{"formula": "Si(100)-2×1 saturated with one OH and one H per dimer (OH groups aligned on one side of the row)", "case": "band of the antisymmetric Mo-O stretch of O bonded to Mo (one mode per cell) at the reacting site after the step O-H* + MoO2Cl2 → O-MoO2Cl* + HCl, in-plane cell area of 1.2 nm²", "xc": "r2SCAN+rVV10", "remark": "the product may have lower forms", "d_avg of the bonds involved in the stretching mode [angstrom]": 1.688, "Cartesian harmonic force constant k coupling the two atoms along their bond [eV/Å²]": 48.0}
{"formula": "OH-terminated α-cristobalite SiO2(101) with 4.9 single Si-OH groups per nm²", "case": "band of the Si-O stretch of OH bonded to Si (mixed with the bend of OH bonded to Si; one mode per cell) at the reacting site after the step O-HfCl3* + H2O → O-HfCl2(OH)* + HCl (earlier: HfCl4 binds at O-H and loses Cl as HCl), in-plane cell area of 1.6 nm²", "xc": "PBEsol", "remark": "the product may have lower forms", "d_avg of the bonds involved in the stretching mode [angstrom]": 1.620}